Within r2SCAN meta-GGA, Co1 Ga1 Mn1 Pt1 in F-43m, #216 (remark: metallic, and in good metals electrons carry most of the heat) is found to have a B/G ratio of 2.49, a P-wave velocity VP of 4.86 km s⁻¹, a transverse sound velocity of 2.48 km s⁻¹, an average elastic wave velocity vm of 2.78 km s⁻¹, a Debye temperature TD of 349 K and a glass limit of κ_lat of 0.97 W/mK.
Within r2SCAN meta-GGA, Ca1 F6 Zn2 in C2/m, #12 is found to have a B/G ratio of 2.72, a P-wave velocity VP of 5.11 km s⁻¹, a transverse sound velocity of 2.54 km s⁻¹, an average elastic wave velocity vm of 2.85 km s⁻¹, a Debye temperature TD of 356 K and a glass limit of κ_lat of 1.0 W/mK.
Ge2 Lu1 Ni1 in Immm, #71 was studied in r2SCAN meta-GGA (remark: metallic, and in good metals electrons carry most of the heat), where its B/G ratio equals 1.91, its P-wave velocity VP equals 4.61 km s⁻¹, its transverse sound velocity equals 2.56 km s⁻¹, its average elastic wave velocity vm equals 2.86 km s⁻¹, its Debye temperature TD equals 332 K and its glass limit of κ_lat equals 0.83 W/mK.
Within r2SCAN meta-GGA, B3 Mo1 V1 in Cmcm, #63 (remark: metallic, and in good metals electrons carry most of the heat) is found to have a B/G ratio of 1.35, a P-wave velocity VP of 9.51 km s⁻¹, a transverse sound velocity of 5.80 km s⁻¹, an average elastic wave velocity vm of 6.41 km s⁻¹, a Debye temperature TD of 924 K and a glass limit of κ_lat of 2.8 W/mK.
Ca3 Cu4 Si4 in Immm, #71 was studied in r2SCAN meta-GGA (remark: metallic, and in good metals electrons carry most of the heat), where its B/G ratio equals 1.59, its P-wave velocity VP equals 6.07 km s⁻¹, its transverse sound velocity equals 3.55 km s⁻¹, its average elastic wave velocity vm equals 3.94 km s⁻¹, its Debye temperature TD equals 454 K and its glass limit of κ_lat equals 1.1 W/mK.
Nb2Sb2S7 in Imm2 was studied in r2SCAN+rVV10, where its B/G ratio equals 1.17, its P-wave velocity VP equals 3.71 km s⁻¹, its transverse sound velocity equals 2.34 km s⁻¹, its average elastic wave velocity vm equals 2.58 km s⁻¹, its Debye temperature TD equals 261 K and its glass limit of κ_lat equals 0.54 W/mK.
Within r2SCAN meta-GGA, Gd1 H1 O5 S1 in P21/c, #14 is found to have a B/G ratio of 2.53, a P-wave velocity VP of 5.24 km s⁻¹, a transverse sound velocity of 2.67 km s⁻¹, an average elastic wave velocity vm of 2.99 km s⁻¹, a Debye temperature TD of 400 K and a glass limit of κ_lat of 1.2 W/mK.
Within r2SCAN meta-GGA, Ga2 O14 P4 Sr1 in P-1, #2 is found to have a B/G ratio of 1.72, a P-wave velocity VP of 6.36 km s⁻¹, a transverse sound velocity of 3.64 km s⁻¹, an average elastic wave velocity vm of 4.05 km s⁻¹, a Debye temperature TD of 529 K and a glass limit of κ_lat of 1.5 W/mK.
I1 O6 Rb1 Sn1 in P6322, #182 was studied in r2SCAN meta-GGA, where its B/G ratio equals 2.16, its P-wave velocity VP equals 4.33 km s⁻¹, its transverse sound velocity equals 2.32 km s⁻¹, its average elastic wave velocity vm equals 2.59 km s⁻¹, its Debye temperature TD equals 299 K and its glass limit of κ_lat equals 0.75 W/mK.
Within r2SCAN meta-GGA, Ge2 Mg1 Sr3 in Ibam, #72 is found to have a B/G ratio of 1.67, a P-wave velocity VP of 3.80 km s⁻¹, a transverse sound velocity of 2.19 km s⁻¹, an average elastic wave velocity vm of 2.43 km s⁻¹, a Debye temperature TD of 230 K and a glass limit of κ_lat of 0.46 W/mK.
CaV2Ru3 in P4/mmm was studied in r2SCAN meta-GGA (remark: metallic, and in good metals electrons carry most of the heat), where its B/G ratio equals 2.03, its P-wave velocity VP equals 5.56 km s⁻¹, its transverse sound velocity equals 3.03 km s⁻¹, its average elastic wave velocity vm equals 3.38 km s⁻¹, its Debye temperature TD equals 404 K and its glass limit of κ_lat equals 1.0 W/mK.
Within r2SCAN meta-GGA, Al2 Nb1 in Cmmm, #65 (remark: metallic, and in good metals electrons carry most of the heat) is found to have a B/G ratio of 1.54, a P-wave velocity VP of 7.09 km s⁻¹, a transverse sound velocity of 4.18 km s⁻¹, an average elastic wave velocity vm of 4.63 km s⁻¹, a Debye temperature TD of 546 K and a glass limit of κ_lat of 1.3 W/mK.
Al10 Fe2 Hf1 in Cmcm, #63 was studied in r2SCAN meta-GGA (remark: metallic, and in good metals electrons carry most of the heat), where its B/G ratio equals 1.62, its P-wave velocity VP equals 6.94 km s⁻¹, its transverse sound velocity equals 4.03 km s⁻¹, its average elastic wave velocity vm equals 4.48 km s⁻¹, its Debye temperature TD equals 544 K and its glass limit of κ_lat equals 1.4 W/mK.
Within r2SCAN meta-GGA, Al10 Ce1 Fe2 in Cmcm, #63 (remark: metallic, and in good metals electrons carry most of the heat) is found to have a B/G ratio of 1.20, a P-wave velocity VP of 6.88 km s⁻¹, a transverse sound velocity of 4.33 km s⁻¹, an average elastic wave velocity vm of 4.77 km s⁻¹, a Debye temperature TD of 568 K and a glass limit of κ_lat of 1.4 W/mK.
Gd2Ti4O11 in C2/c was studied in r2SCAN meta-GGA, where its B/G ratio equals 2.24, its P-wave velocity VP equals 6.61 km s⁻¹, its transverse sound velocity equals 3.50 km s⁻¹, its average elastic wave velocity vm equals 3.91 km s⁻¹, its Debye temperature TD equals 510 K and its glass limit of κ_lat equals 1.5 W/mK.
Within r2SCAN+rVV10, CuMnInSe3 in Cm is found to have a B/G ratio of 3.18, a P-wave velocity VP of 4.01 km s⁻¹, a transverse sound velocity of 1.89 km s⁻¹, an average elastic wave velocity vm of 2.12 km s⁻¹, a Debye temperature TD of 218 K and a glass limit of κ_lat of 0.52 W/mK.